lone Hf atom on a substrate-free pristine 1T-HfSe₂ single layer by rev-vdW-DF2 on r2SCAN+rVV10 geometries (remark: not checked against measurements; assumes that the spin changes freely) => activation energy for penetration of the sheet from the site where it lands 1.49 eV
one Ni atom on free-standing monolayer 1H-MoS₂ with O substituting both S atoms of one column by HSE06+rVV10 on r2SCAN+rVV10 geometries (remark: not checked against measurements; assumes that the spin changes freely) => activation energy for penetration of the sheet from the site where it lands 3.00 eV
one tantalum atom on free-standing monolayer 1H-WSe₂ with oxygen in place of one selenium of the upper face by r2SCAN+rVV10 (remark: not checked against measurements; a trap on the path costs more to leave; from below, a trap on the path costs more to leave; the highest hop lies on one face, not in the crossing; assumes that the spin changes freely) => energy barrier for penetration through the sheet from above, measured from the landing site 2.30 eV, Ea for penetration of the sheet from below, from the landing site 0.05 eV
Nb/1H-NbS₂ monolayer with one upper-face S monovacancy (one Nb atom, no substrate) by RPBE on rev-vdW-DF2 geometries (remark: not checked against measurements; a trap on the path costs more to leave) => energy barrier for penetration through the sheet from above, measured from the landing site 1.25 eV, Ea for penetration of the sheet from below, from the landing site 1.54 eV
one Mo atom on free-standing monolayer 1H-MoTe2 with O in place of one Te of the upper face by RPBE on r2SCAN+rVV10 geometries (remark: not checked against measurements; a trap on the path costs more to leave; from below, a trap on the path costs more to leave) => energy barrier for penetration through the sheet from above, measured from the landing site 1.21 eV, Ea for penetration of the sheet from below, from the landing site 0.77 eV
one Ag atom on free-standing monolayer 1T-HfS2 with one S vacancy in the upper face by rev-vdW-DF2 on r2SCAN+rVV10 geometries (remark: not checked against measurements) => energy barrier for penetration through the sheet from above, measured from the landing site 3.14 eV, Ea for penetration of the sheet from below, from the landing site 1.19 eV
Bi adatom on free-standing 1H-MoSe₂ monolayer with a MoSe_3 vacancy cut from the upper face, one Mo removed with three of its Se neighbours by rev-vdW-DF2 on r2SCAN+rVV10 geometries (remark: not checked against measurements; leaving the opening costs more) => energy barrier for penetration through the sheet from above, measured from the landing site 1.32 eV, Ea for penetration of the sheet from below, from the landing site 1.25 eV
one Ta atom on free-standing monolayer h-BN with a 21.8° tilt boundary of pentagons and heptagons, with N-N bonds by rev-vdW-DF2 on r2SCAN+rVV10 geometries (remark: not checked against measurements; a trap on the path costs more to leave; from below, a trap on the path costs more to leave) => energy barrier for penetration through the sheet from above, measured from the landing site 0.92 eV, Ea for penetration of the sheet from below, from the landing site 1.16 eV
single Pt atom on free-standing ML 1H-MoS₂ with one empty S column by HSE06+rVV10 on r2SCAN+rVV10 geometries (remark: not checked against measurements) => activation energy for penetration of the sheet from the site where it lands 2.66 eV
single Zn atom on freestanding 1T-PtSe₂ monolayer with one Se vacancy in the top Se layer by r2SCAN+rVV10 (remark: not checked against measurements; assumes that the spin changes freely) => energy barrier for penetration through the sheet from above, measured from the landing site 1.59 eV, Ea for penetration of the sheet from below, from the landing site 0.79 eV
single Ca atom on free-standing ML 1H-TaS₂ with one empty S column by RPBE on rev-vdW-DF2 geometries (remark: not checked against measurements; a trap on the path costs more to leave) => activation energy for penetration of the sheet from the site where it lands 3.19 eV
single Ti atom on free-standing ML 1H-MoS₂ with one empty S column by rev-vdW-DF2 on r2SCAN+rVV10 geometries (remark: not checked against measurements) => activation energy for penetration of the sheet from the site where it lands 3.50 eV
one Ag atom on a free-standing octahedral (1T) SnS₂ monolayer missing one S atom from the upper face and a nearest S atom from the lower face by RPBE on r2SCAN+rVV10 geometries (remark: not checked against measurements) => activation energy for penetration of the sheet from the site where it lands 0.65 eV, through-plane migration barrier across the sheet from the deepest site 0.72 eV
Bi (single atom) / free-standing pristine 1L 1H-WS₂ by HSE06+rVV10 on r2SCAN+rVV10 geometries (remark: not checked against measurements; assumes that the spin changes freely) => activation energy for penetration of the sheet from the site where it lands 8.51 eV
one Au atom on free-standing pristine monolayer 1T-SnS2 by rev-vdW-DF2 on r2SCAN+rVV10 geometries (remark: not checked against measurements) => activation energy for penetration of the sheet from the site where it lands 2.23 eV
single Ir atom on free-standing ML 1H-WS₂ with one empty S column by r2SCAN+rVV10 (remark: not checked against measurements; leaving the opening costs more) => activation energy for penetration of the sheet from the site where it lands 2.24 eV
one Rh atom on free-standing monolayer 1H-MoSe2 with two neighbouring empty Se columns by HSE06+rVV10 on r2SCAN+rVV10 geometries (remark: not checked against measurements; leaving the opening costs more) => activation energy for penetration of the sheet from the site where it lands 0.32 eV
lone gold adatom on suspended monolayer graphene with a carbon monovacancy by r2SCAN+rVV10 (remark: not checked against measurements) => activation energy for penetration of the sheet from the site where it lands 2.57 eV
single Cs atom on freestanding monolayer h-BN with one B vacancy by r2SCAN+rVV10 (remark: not checked against measurements) => activation energy for penetration of the sheet from the site where it lands 8.10 eV
one Nb atom on free-standing monolayer 1H-WSe2 with one Se vacancy in the upper face by rev-vdW-DF2 on r2SCAN+rVV10 geometries (remark: not checked against measurements; the top is a crossing of two electronic states; from below, a trap on the path costs more to leave; assumes that the spin changes freely) => energy barrier for penetration through the sheet from above, measured from the landing site 3.95 eV, Ea for penetration of the sheet from below, from the landing site 1.58 eV
Ga (single atom) / free-standing pristine 1L 1H-WS₂ by HSE06+rVV10 on r2SCAN+rVV10 geometries (remark: not checked against measurements) => activation energy for penetration of the sheet from the site where it lands 5.56 eV
one In atom on suspended single-layer h-BN with a double vacancy by HSE06+rVV10 on r2SCAN+rVV10 geometries (remark: not checked against measurements; leaving the opening costs more) => activation energy for penetration of the sheet from the site where it lands 0.39 eV
Sn (single atom) / free-standing pristine 1L 1H-WS₂ by rev-vdW-DF2 on r2SCAN+rVV10 geometries (remark: not checked against measurements; assumes that the spin changes freely) => activation energy for penetration of the sheet from the site where it lands 7.25 eV
one Pb atom on a free-standing graphene monolayer with a divacancy and 4 substitutional N at its rim by RPBE on r2SCAN+rVV10 geometries (remark: not checked against measurements) => activation energy for penetration of the sheet from the site where it lands 4.68 eV
one Pb atom on free-standing monolayer h-BN with a single B vacancy whose 3 rim atoms are replaced by O by RPBE on r2SCAN+rVV10 geometries (remark: not checked against measurements; assumes that the spin changes freely) => activation energy for penetration of the sheet from the site where it lands 5.45 eV
lone potassium adatom on suspended monolayer graphene with a carbon monovacancy by HSE06+rVV10 on r2SCAN+rVV10 geometries (remark: not checked against measurements) => activation energy for penetration of the sheet from the site where it lands 9.03 eV
Zn adatom on a free-standing 1H-WSe₂ monolayer with a nearest-neighbour Se divacancy in the top layer by RPBE on r2SCAN+rVV10 geometries (remark: not checked against measurements) => energy barrier for penetration through the sheet from above, measured from the landing site 2.90 eV, Ea for penetration of the sheet from below, from the landing site 2.89 eV, through-plane migration barrier across the sheet from the deepest site 2.87 eV
single Ir atom on unsupported graphene with a six-carbon hole (one ring) functionalized with F, one per rim atom on all 6 rim atoms by rev-vdW-DF2 on r2SCAN+rVV10 geometries (remark: not checked against measurements; a trap on the path costs more to leave; the highest hop lies on one face, not in the crossing) => activation energy for penetration of the sheet from the site where it lands 1.54 eV
single Pd atom on unsupported single-vacancy (SV) graphene, one C removed and the 3 vacancy-edge atoms exchanged for N by rev-vdW-DF2 on r2SCAN+rVV10 geometries (remark: not checked against measurements) => activation energy for penetration of the sheet from the site where it lands 2.70 eV
single Au atom on bicrystalline freestanding monolayer h-BN, 21.8° tilt boundary, 5-7 ring structure with N-N bonds by r2SCAN+rVV10 (remark: not checked against measurements) => energy barrier for penetration through the sheet from above, measured from the landing site 3.72 eV, Ea for penetration of the sheet from below, from the landing site 3.77 eV
single Ti atom on a pristine graphene monolayer without a substrate by HSE06+rVV10 on r2SCAN+rVV10 geometries (remark: not checked against measurements; assumes that the spin changes freely) => activation energy for penetration of the sheet from the site where it lands 7.28 eV
one Ta atom on a free-standing octahedral (1T) PtS₂ monolayer missing one S atom from the upper face and a nearest S atom from the lower face by HSE06+rVV10 on r2SCAN+rVV10 geometries (remark: not checked against measurements; may not be converged; the empty opening is metastable; a trap on the path costs more to leave) => activation energy for penetration of the sheet from the site where it lands 0.47 eV